First-principles data

Bi1 Lu1 O4 in C2/c by mBJ → theoretical min. direct gap 1.821 eV
ordered Mg0.25Cd0.5Zn0.25Se in Pm, at p = 0.5 GPa by r2SCAN+D3(BJ) → theoretical min. direct gap 1.642 eV
ordered SrAs0.25P2.75 in P1 by PBEsol+D3(BJ) (remark: doubtful: it relaxed to a cell whose proportions differ from the given one's by over 8%) → theoretical min. direct gap 1.072 eV
Bi2 Ge2 O7 in C2/m, at p = 12 GPa by hybrid DFT (HSE06) → theoretical min. direct gap 3.416 eV